crystal & space group & system & method & result & lab value \\
\hline
F$_2$MnMoO$_4$ & P1 & - & r²SCAN+U & D$_{calc}$ 4.44 g cm⁻³; E$_{hull}$ (compound itself excluded from the hull) 65 meV atom⁻¹ & - \\
ClLuO & P4/nmm & - & GGA-PBE & D$_{calc}$ 6.38 g cm⁻³; E$_{hull}$ (compound itself excluded from the hull) 82 meV atom⁻¹; cohesion energy 5.88 eV per atom & - \\
NiS$_2$ & Pnnm & - & r²SCAN & D$_{calc}$ 4.35 g cm⁻³; E$_{hull}$ (compound itself excluded from the hull) 8 meV atom⁻¹; cohesion energy 3.94 eV per atom & NiS2 (vaesite, pyrite type, Pa-3): density 4.45 g/cm³ (X-ray density from cell) \\
α-OPb & - & - & r²SCAN+rVV10 & D$_{calc}$ 9.34 g cm⁻³; E$_{hull}$ (compound itself excluded from the hull) -197 meV atom⁻¹; cohesion energy 4.25 eV per atom & density 9.334 g/cm³ (litharge, tetragonal, X-ray), cohesive energy 3.4214 eV per atom (red, 0 K) \\
C$_3$Co$_3$La$_3$Sr & Pmmm & - & r²SCAN & D$_{calc}$ 5.59 g cm⁻³; cohesion energy 5.19 eV per atom; N(E$_F$) 0.51 per eV per atom & - \\
2H-AlP & - & - & r²SCAN & D$_{calc}$ 2.34 g cm⁻³; E$_{hull}$ (compound itself excluded from the hull) 5 meV atom⁻¹; cohesion energy 4.23 eV per atom & AlP (cubic, F-43m): density 2.4 g/cm³ (300 K); AlP (sphalerite, F-43m): cohesive energy 186.85 kcal/mol (heat of atomization from formation and evaporation heats) \\
La$_2$MnNiO$_6$ & Fm$\bar{3}$m & - & r²SCAN+U & D$_{calc}$ 7.05 g cm⁻³; E$_{hull}$ (compound itself excluded from the hull) 33 meV atom⁻¹ & - \\
Ir$_2$NiTa & Cmcm & - & r²SCAN & D$_{calc}$ 18.48 g cm⁻³; E$_{hull}$ (compound itself excluded from the hull) 35 meV atom⁻¹; cohesion energy 7.30 eV per atom; N(E$_F$) 0.53 per eV per atom & - \\
BKLi$_2$N$_2$ & I4/mmm & - & GGA-PBE & D$_{calc}$ 2.13 g cm⁻³; E$_{hull}$ (compound itself excluded from the hull) -9 meV atom⁻¹; cohesion energy 4.20 eV per atom & - \\
BFeTa & P$\bar{6}$2m & nonmagnetic calculation & r²SCAN & D$_{calc}$ 12.74 g cm⁻³; cohesion energy 6.77 eV per atom; N(E$_F$) 0.60 per eV per atom & - \\
AlCa$_2$CoO$_5$ & Ima2 & - & r²SCAN+U & D$_{calc}$ 3.90 g cm⁻³; E$_{hull}$ (compound itself excluded from the hull) 41 meV atom⁻¹; N(E$_F$) 0.08 per eV per atom & - \\
Ca$_2$CdNa & Fm$\bar{3}$m & - & r²SCAN & D$_{calc}$ 2.83 g cm⁻³; E$_{hull}$ (compound itself excluded from the hull) 63 meV atom⁻¹; cohesion energy 1.71 eV per atom; N(E$_F$) 1.00 per eV per atom & - \\